With RPBE//r²SCAN+rVV10, we obtain for the etch reaction BaF2(s) + 2 PEt3(g) → BaF2(PEt3)2(g) of BaF$_{2}$ in its bulk form (space group Fm-3m) (remark: only r2SCAN+rVV10 has a lab check's verdict) a ΔE$_{rxn}$ per atom removed (overall reaction) of 2.30 eV.
With r2SCAN, we obtain for WSi2 (space group I4/mmm) (C11b structure, in uniaxial strain normal to (100), lateral lattice held) a longitudinal elastic constant C$_{L}$ in the small-strain limit of 457 GPa.
With transition-state theory on ωB97M-V//r²SCAN+rVV10, we obtain for the reaction O-H* + Hf(MeCp)2Me(OMe) → O-Hf(MeCp)2Me* + MeOH (Hf(MeCp)2Me(OMe) = methoxo(methyl)bis(methylcyclopentadienyl)hafnium) at a full inhibitor layer of butanethiol (bound by BuSH + OH* → C4H9S* + H2O; 3.3 per nm²) on amorphous HfO$_{2}$ with 6.7×10¹⁴ OH/cm² (supercell area 1.19 nm², p$_{gas}$ = 10 Pa) (remark: not checked against measurements; a surface atom is drawn up, over an unknown barrier; an unconfirmed saddle; one patch of a glass that a learned potential made; other bonds change too; the separated products may be too high; with estimated vibrations) a log10 of the net rate per site in s⁻¹ at 150 °C, ignoring competing reactions of -10.2, a log10 of the net rate per site in s⁻¹ at 250 °C, ignoring competing reactions of -9.1 and a log10 of the net rate per site in s⁻¹ at 350 °C, ignoring competing reactions of -8.4.
Calculations on the aqueous cleavage of the Si-C bond of Si(OH)3-CH=CH2 (a cluster model of a low-k film, as made or after a plasma) by HF (3 additional explicit water molecules, 1 M etchant, associative mechanism) with r²SCAN-D4/SMD//B3LYP-D4 (remark: this method missed its lab check) yield an overall free-energy barrier ΔG‡ (25 °C, largest climb from the reactants or any earlier minimum) of 111.8 kJ/mol and a log₁₀(k$_{TST}$/s⁻¹) per bond (25 °C, [etchant] = 1 M) of -6.8.
Calculations on gaseous Ir(C4H6)⁺ (cation of: (butadiene)iridium) with ωB97M-V//ωB97X-D3(BJ) yield a multiplicity of the electronic ground state of 1.
With detailed balance with unit sticking on rev-vdW-DF2, we obtain for CH3NHCCH adsorbed on Al/Co-terminated CoAl(110) (remark: this method missed its lab check on binding energies) a common logarithm of the desorption rate coefficient k$_{des}$ in s⁻¹ at 200 °C of -16.5, a common logarithm of the desorption rate coefficient k$_{des}$ in s⁻¹ at 300 °C of -10.5 and a common logarithm of the desorption rate coefficient k$_{des}$ in s⁻¹ at 400 °C of -6.3.
Calculations on tetrakis(dimethylamido)hafnium adsorbed on a full inhibitor layer of bis(dimethylamino)dimethylsilane (bound by SiMe2(NMe2)2 → SiC6H17N2* + ½ H2; 1.2 per nm²) on bare (111) face of platinum (supercell area 1.67 nm², p$_{gas}$ = 10 Pa) with transition-state theory on rev-vdW-DF2//r²SCAN+rVV10 (remark: not checked against measurements; with estimated vibrations) yield a log10 θ$_{eq}$ of the intact molecule at 250 °C, neglecting reactions of -9.4.
Calculations on L12 Ru$_{3}$Nb (space group Pm$\bar{3}$m) (Fuchs–Sondheimer p = 0, no grain-boundary scattering, averaged over orientations) with RPBE + a Boltzmann size-effect model (remark: not checked against measurements; its bulk resistivity comes from a calculation that missed its lab check) yield an electrical resistivity as a 5 nm thin film at 295 K of 19.3 micro-ohm cm, an electrical resistivity as a 10 nm thin film at 295 K of 16.6 micro-ohm cm, an electrical resistivity as a 20 nm thin film at 295 K of 15.2 micro-ohm cm and an electrical resistivity as a 50 nm thin film at 295 K of 14.4 micro-ohm cm.
With ωB97M-V//ωB97X-D3(BJ), we obtain for the gas-phase DEA reaction HfCl$_{4}$(C$_{2}$H$_{4}$) + e⁻ → HfCl$_{3}$(C$_{2}$H$_{4}$) + Cl⁻ (remark: not checked against measurements) an E$_{th}$ (thermochemical, 0 K) of 0.59 eV.
Calculations on the reaction Al(C2H5)3F* → Al(C2H5)3* + F* on Al-terminated RuAl(100) with RPBE//rev-vdW-DF2 (remark: this method puts whole depositions too far uphill) yield a ΔE$_{rxn}$ (species adsorbed separately) of 0.29 eV.
Calculations on magnesium- and zirconium-codoped wurtzite AlN, with 16.7% and 16.7% of cation sites occupied, respectively ((0001) growth plane, -3% biaxial strain, one quasi-random Al$_{32}$Mg$_{8}$Zr$_{8}$N$_{48}$ simulation cell, free of domain walls) with PBEsol (remark: the same calculation in r2SCAN+rVV10 missed its lab check) yield a d$_{33}$,f along the film normal of 5.81 pm/V.
Calculations on Si–H bond oxidation by peracetic acid (PAA) in water for the Si(GeH$_{3}$)$_{2}$(SiH$_{3}$)-H cluster model of SiGe (concerted oxidation with 3 additional explicit waters, etchant concentration 1 mol L⁻¹) with r²SCAN-D4/SMD//B3LYP-D4 (remark: this method missed its lab check; the change with temperature is unreliable; B3LYP-D4 and ωB97M-V disagree, so the saddle may be misplaced) yield a log₁₀(k$_{TST}$/s⁻¹) per bond (80 °C, [etchant] = 1 M) of 0.5.